crystal	symmetry	case	theory	result
LaY2B6	R-3m	(0001) in-plane biaxial strain of +2%	DFT-LDA	density of states within about 0.2 eV of the Fermi level 0.418 states/eV per atom
In4Al2NP5	Pm	-	MACE-MPA-0 (machine-learned potential)	volume 22 Å³/atom
Ag8Ge	I4/mmm	-	DFT (PBEsol)	lowest optical phonon at the zone centre (negative if imaginary) 80.09 cm⁻¹
SbGaO2Se	P4mm	(001) in-plane biaxial strain of -1.5%	r²SCAN0	theoretical smallest direct gap 3.575 eV; median energy of the optical transitions 6.526 eV
K2AuCuSe2	C2/m	-1.5% biaxial strain in the (010) plane	MACE-MPA-0 (machine-learned potential)	energy relative to the unstrained cell 2.287 meV/atom; mean in-plane stress, positive in tension -0.776 GPa
Fe2Mn	P-3m1	-	MEAM (force field)	elastic constant C44 62.99 GPa; Poisson's ratio (Hill average) 0.277; longitudinal speed of sound in a polycrystal 5.685 km/s; transverse speed of sound in a polycrystal 3.159 km/s; elastic Debye temperature 458.6 K
RbCdCl2Br	P4/mmm	-	CAM-B3LYP	bulk modulus 33 GPa
Nb4W5Mo	P4/mmm	uniaxially strained by -2.4% along [100], zero transverse strain	r2SCAN meta-GGA	density of states within about 0.2 eV of the Fermi level 0.484 states/eV per atom; energy relative to the unstrained cell 14.30 meV/atom; uniaxial stress, positive in tension -11.43 GPa
W3Mo2	Fmmm	+1.5% uniaxial strain along [001]	r2SCAN meta-GGA	volume 16 Å³/atom
BaCu2P2	P4/nmm	-	r2SCAN meta-GGA	volume 18 Å³/atom
Pt5Ga3	Pbam	uniaxially strained by -3% along [001], zero transverse strain	HSE06 hybrid DFT	density of states within about 0.4 eV of the Fermi level 0.216 states/eV per atom; energy relative to the unstrained cell 13.28 meV/atom; uniaxial stress, positive in tension -9.803 GPa
Mg2LiAlTe4	I-42m	-	r2SCAN meta-GGA	hole mass (harmonic mean over directions) 0.568 m_e